SnAuCu (F-43m) was studied in DFT-PBEsol, where its average DOS within approximately ±0.4 eV of the Fermi level equals 0.348 states/eV per atom.
Within LDA (VWN), ZrCaN2 (Imma) is found to have an average DOS within approximately ±0.4 eV of the Fermi level of 0.138 states/eV per atom.
Within DFT-PBEsol, Hf substituting for Ta (15-fold site) in Ta3AlC (Cmcm) (16.7% Hf) is found to have an average DOS within approximately ±0.4 eV of the Fermi level of 0.424 states/eV per atom.
Within DFT-HSE06, a neutral Cu-site vacancy (site 4 of 4) in Cu5NiPt2 (Pmmm) (32-atom cell) is found to have an average DOS within approximately ±0.4 eV of the Fermi level of 0.386 states/eV per atom.
Within DFT-r2SCAN, a neutral In vacancy in Mg5ZnIn2 (C2/m) (32-atom cell) is found to have an average DOS within approximately ±0.4 eV of the Fermi level of 0.380 states/eV per atom.
Y8CSe3S4 (R-3m) was studied in r²SCAN+D3(BJ)-ATM, where its average DOS within approximately ±0.4 eV of the Fermi level equals 0.331 states/eV per atom.
Nb2W5C2N5 (P-6m2) was studied in MGGAC, where its average DOS within approximately ±0.4 eV of the Fermi level equals 0.344 states/eV per atom.
NbCo2Ga (Fm-3m) was studied in BEEF-vdW, where its average DOS within approximately ±0.4 eV of the Fermi level equals 0.412 states/eV per atom, its spin polarization P close to the Fermi level equals 33.26 % and its maximum spin magnetic moment on a single atom equals 1.010 μ_B.
Within DFT-r2SCAN, Nb4AsP3 (Cm) (remark: doubtful: the average over energy may be far from the value at the Fermi level itself, and can even change the other way) is found to have an average DOS within approximately ±0.4 eV of the Fermi level of 0.242 states/eV per atom.
Within DFT-PBEsol, neutral interstitial B in Al8YCa3 (P3m1) (36-atom cell) is found to have an average DOS within approximately ±0.4 eV of the Fermi level of 0.476 states/eV per atom.
A neutral Mg-site vacancy (next to 10 Mg and 2 Nb) in CuNbMg14 (P-6m2) (48-atom cell) was studied in AM05, where its average DOS within approximately ±0.4 eV of the Fermi level equals 0.493 states/eV per atom.
Bi at the Ge position (next to 3 Hf and 6 Ru) in RuHfGe (Cc) (1 in 12) was studied in BEEF-vdW, where its average DOS within approximately ±0.4 eV of the Fermi level equals 0.381 states/eV per atom.
Within r²SCAN+SOC, YNb17C9 (R3m) is found to have an average DOS within approximately ±0.4 eV of the Fermi level of 0.474 states/eV per atom.
B substituting for C in Hf4AuC2S (P-6m2) (1 in 8) was studied in DFT-HSE06, where its average DOS within approximately ±0.4 eV of the Fermi level equals 0.375 states/eV per atom.
Zn2NiY3 (P2/m) was studied in DFT-HSE06, where its average DOS within approximately ±0.4 eV of the Fermi level equals 0.530 states/eV per atom.
Within DFT-PBEsol, S at the Se position (site 2 of 3) in a sheet of Nb2CuSe6 (1 in 18) is found to have an average DOS within approximately ±0.4 eV of the Fermi level of 0.352 states/eV per atom.
Bi at the Ti position in MoTiW2Te8 (Pmm2) (1 in 4) was studied in r²SCAN+rVV10, where its average DOS within approximately ±0.4 eV of the Fermi level equals 0.366 states/eV per atom.
Within DFT-r2SCAN, Ni3Co5Nb4 (Pm) is found to have an average DOS within approximately ±0.4 eV of the Fermi level of 1.319 states/eV per atom.
V2TaTiO6 (R3) was studied in DFT-PBEsol, where its average DOS within approximately ±0.4 eV of the Fermi level equals 0.479 states/eV per atom, its spin polarization P close to the Fermi level equals 34.26 % and its maximum spin magnetic moment on a single atom equals 1.378 μ_B.
Within HSE06+D3(BJ), Ti3S2SeTe3 (R3) is found to have an average DOS within approximately ±0.4 eV of the Fermi level of 0.309 states/eV per atom.
Within DFT-HSE06, W substituting for Hf in Hf2AlGe4 (P-4m2) (1 in 8) is found to have an average DOS within approximately ±0.4 eV of the Fermi level of 0.229 states/eV per atom.
Within AM05, ZrNiB4 (Cmmm) is found to have an average DOS within approximately ±0.4 eV of the Fermi level of 0.308 states/eV per atom.
Within vdW-DF-C09, Ti5Se4 (I4/m) is found to have an average DOS within approximately ±0.4 eV of the Fermi level of 0.784 states/eV per atom.
Ni substituting for Al (site 1 of 3) in AgAl5 (P-3m1) (1 in 20) was studied in DFT-PBEsol (remark: doubtful), where its average DOS within approximately ±0.4 eV of the Fermi level equals 0.321 states/eV per atom.
Within BEEF-vdW, Mg at the Ni position in ε-FeSi-type nickel monosilicide (1 in 16) is found to have an average DOS within approximately ±0.4 eV of the Fermi level of 0.395 states/eV per atom.
A neutral Al-site vacancy (site 2 of 3) in Al3MoW2N6 (P3m1) (48-atom cell) was studied in DFT-r2SCAN, where its average DOS within approximately ±0.4 eV of the Fermi level equals 0.323 states/eV per atom, its spin polarization P close to the Fermi level equals -7.22 % and its maximum spin magnetic moment on a single atom equals 0.456 μ_B.
A neutral Te-site vacancy in La2PTe (R-3m) (28-atom cell) was studied in r²SCAN+SOC, where its average DOS within approximately ±0.4 eV of the Fermi level equals 0.511 states/eV per atom.
Bi substituting for Te (site 2 of 3) in Hf2NbS3Te3 (P3m1) (1 in 12) was studied in HSE06+D3(BJ), where its average DOS within approximately ±0.4 eV of the Fermi level equals 0.368 states/eV per atom.
A neutral La-on-Pt antisite (4-fold site) in Pt3IrLa2Si4 (P-4m2) (40-atom cell) was studied in DFT-PBEsol, where its average DOS within approximately ±0.4 eV of the Fermi level equals 0.460 states/eV per atom.
Vanadium at the Mo position (site 1 of 2) in gamma'-molybdenum monocarbide (1 in 16) was studied in DFT-r2SCAN, where its average DOS within approximately ±0.4 eV of the Fermi level equals 0.445 states/eV per atom.
Ba3Hf2InO9 (P-3m1) was studied in DFT-r2SCAN, where its average DOS within approximately ±0.4 eV of the Fermi level equals 0.711 states/eV per atom.
Within optB88-vdW, SnPd5Si (P4/mmm) is found to have an average DOS within approximately ±0.4 eV of the Fermi level of 0.210 states/eV per atom.